Computed values

Task: estimate the DFT-PBEsol result for Cu3PS4 in Pm.
Answer: N(E) within ~0.4 eV of EF 0.357 states/eV per atom and ΔE vs. Pmn21 order 112.1 meV atom⁻¹

Q: What does DFT-PBE give for orthorhombic W₅MoN₆ in Pmm2, No. 25?
A: The N(E) within ~0.4 eV of EF is 0.494 states/eV per atom.